With r²SCAN, we obtain for a Zn atom (bonded to 3 O and 1 H; to 3 O without the defect; 1.72 Å from the defect) at two interstitial H from a split H2 (charge 0; as one H on metal and a hydroxyl; the metals nearest to either H are Zn at 1.7 Å, Zn at 1.7 Å, Zn at 2.3 Å, Zn at 2.4 Å and Zn at 2.6 Å) in amorphous InZnO_x (In/Zn = 1/5) (remark: not checked against measurements; a learned potential made the glass; with the core hole its sign may differ) a Zn 1s binding energy shift in the initial-state approximation, relative to the Zn mean in the pristine film of 0.24 eV and a defect-induced initial-state shift in the Zn 1s binding energy of the same atom of -0.41 eV.